Crystal & Space group & Case & Theory & Remark & Result & expt. \\
\hline
LaPtPdIn$_{2}$ & P4/nmm & - & PBEsol & - & formation energy from the elements -0.71 eV/atom & - \\
ordered AuCd$_{0.5}$Zn$_{0.5}$ & P4/mmm & initial space group Cmmm & LDA (VWN) & doubtful: it includes the strain energy of another functional's geometry & ΔE relative to P4/mmm 53.72 meV/atom & - \\
Ba$_{2}$HfO$_{4}$ & I4/mmm & - & PBEsol & - & formation energy from the elements -3.29 eV/atom & - \\
ScWMo$_{4}$ & C2/m & ε_[001] = -2%, uniaxial & r²SCAN & - & maximum first-shell bond length around tungsten 2.781 Å; strain averaged over the two transverse directions 0.496 % & - \\
HgZn$_{4}$S$_{2}$Se$_{3}$ & R3m & (10-10) biaxial strain, ε$_{∥}$ = -2.4%, ε$_{⊥}$ = 0 & SevenNet-l3i5 (machine-learned potential) & - & strain energy E$_{s}$ 12.19 meV/atom; average in-plane stress (σ$_{xx}$ + σ$_{yy}$)/2 (tensile > 0) -3.636 GPa & - \\
GdNiSi & I41md & - & SevenNet-0 (machine-learned potential) & - & mean atomic volume 18.5 Å^3/atom & - \\
Ca2CdO2I2 & C2/m & - & HLE17 & - & electron effective mass 0.45 m_e & - \\
stannic sulfide & R-3m & (10-10) biaxial strain, ε = +1% & rev-vdW-DF2 & - & electron effective mass 0.46 m_e & - \\
C$_{10}$H$_{5}$ClF$_{2}$As$_{2}$OS & P-1 & - & rVV10 & - & ρ 2.135 g/cm^3; mean nearest-neighbor separation 1.340 Å; cell parameter a 7.195 Å; b 8.672 Å; length of lattice vector c 11.37 Å & - \\
Ni$_{2}$Fe$_{2}$Co$_{2}$Pd & Cm & R3m atomic arrangement with 25% mixed pairs & PBEsol & - & ρ 9.458 g/cm^3; mean nearest-neighbor separation 2.470 Å & - \\
U2Cu4As5 & I4/mmm & - & PBEsol & - & mean atomic volume 16.8 Å^3/atom & - \\
S & Cmme & - & PBEsol+D3 & - & theoretical VBM–CBM gap 1.24 eV & S (native sulfur, Fddd): band gap = 2.6 eV (approximate) \\
Ga$_{3}$Al$_{5}$N$_{7}$P & P3m1 & - & r2SCAN+D3(BJ) & - & density of electronic states g(E) within roughly 0.4 eV on either side of the Fermi level 0.056 states/eV per atom & - \\
Cs$_{2}$NiBrCl$_{5}$ & I4mm & (001) biaxial strain, ε = +2.4% & r²SCAN & - & strain energy E$_{s}$ 1.550 meV/atom; average in-plane stress (σ$_{xx}$ + σ$_{yy}$)/2 (tensile > 0) 0.427 GPa & - \\
In$_{4}$PAsSb$_{2}$ & Ama2 & - & PBEsol & - & formation energy from the elements -0.10 eV/atom & - \\
Co$_{5}$Si & Cmmm & - & MACE-MPA-0 (machine-learned potential) & - & formation energy from the elements -0.17 eV/atom & - \\
ScIn$_{3}$Se$_{4}$Te$_{2}$ & Cm & - & r2SCAN+D3(BJ) & doubtful: it includes the strain energy of another functional's geometry & formation energy from the elements -0.85 eV/atom & - \\
ScIr$_{2}$Cd & Fm-3m & - & r²SCAN & - & density of electronic states g(E) within roughly 0.2 eV on either side of the Fermi level 0.459 states/eV per atom; avg. Fermi velocity v$_{F}$ 6.965 10⁵ m/s & - \\
ZnTaNi2 & P4/mmm & on the lattice of MgTaNi2 & r²SCAN & - & mean nearest-neighbor separation 2.639 Å; mean distance d$_{avg}$ of the 14 nearest atoms from the Zn site 2.908 Å & - \\
greenockite (cadmium monosulfide) & - & +1% axial strain along [1-100] at fixed cross-section & rSCAN & - & electron effective mass 0.14 m_e & unstrained CdS (hexagonal, P63mc): electron mass = 0.21 m_e \\
bcc copper & - & pressurized to 2 GPa & TM & - & density of electronic states g(E) within roughly 0.2 eV on either side of the Fermi level 0.307 states/eV per atom; avg. Fermi velocity v$_{F}$ 10.80 10⁵ m/s & - \\
FeMnAl$_{2}$ & P4/mmm & - & PBEsol & - & single-crystal elastic constant C12 99.37 GPa; single-crystal elastic constant C13 130.0 GPa; single-crystal elastic constant C33 230.5 GPa; single-crystal elastic constant C44 142.1 GPa; largest atomic spin magnetic moment 2.205 μ_B; Voigt-Reuss-Hill Poisson ratio ν$_{VRH}$ 0.241 & - \\
Ba$_{2}$PtNiSb$_{2}$ & P-6m2 & - & r²SCAN & - & density of electronic states g(E) within roughly 0.2 eV on either side of the Fermi level 0.762 states/eV per atom; spin polarisation near the Fermi level -35.44 %; modulus of rigidity (Hill average) 25.63 GPa; Young's modulus (Voigt–Reuss–Hill average) 67.16 GPa; single-crystal elastic constant C11 109.0 GPa; single-crystal elastic constant C12 63.95 GPa & - \\
PbHfSiO5 & C2/c & - & r²SCAN & doubtful & electron effective mass 1.38 m_e & - \\
CS2 & Pbcn & at 2 GPa & HSE06+D3 & - & theoretical VBM–CBM gap 3.35 eV & - \\
Ru$_{6}$Al$_{4}$CuNi & P3m1 & - & HSE06 & - & density of electronic states g(E) within roughly 0.4 eV on either side of the Fermi level 0.519 states/eV per atom & - \\
Al$_{4}$CN$_{2}$O & I-42m & - & PBEsol+D3(BJ) & - & mean atomic volume 10.6 Å^3/atom & - \\
C$_{5}$FeSe$_{5}$ & C2/c & - & GW (G0W0@r2SCAN) & - & theoretical VBM–CBM gap 2.73 eV & - \\
ZrPtSe$_{2}$Te$_{2}$ & P-3m1 & - & optB88-vdW & doubtful: it includes the strain energy of another functional's geometry & formation energy from the elements -0.83 eV/atom & - \\
CaPdP & P6$_{3}$/mmc & - & MACE-MPA-0 (machine-learned potential) & - & modulus of rigidity (Hill average) 31.09 GPa; Young's modulus (Voigt–Reuss–Hill average) 82.21 GPa; single-crystal elastic constant C11 157.6 GPa; single-crystal elastic constant C12 90.71 GPa; single-crystal elastic constant C13 53.64 GPa; single-crystal elastic constant C33 70.71 GPa & - \\
V$_{2}$Sn & I4/mmm & (001) biaxial strain, ε = +1.5% & PET-MAD-S 1.6 (machine-learned potential) & - & mean atomic volume 16.0 Å^3/atom & - \\
Ge$_{2}$H$_{6}$Zn & P2$_{1}$/c & - & rVV10 & - & mean atomic volume 13.7 Å^3/atom & - \\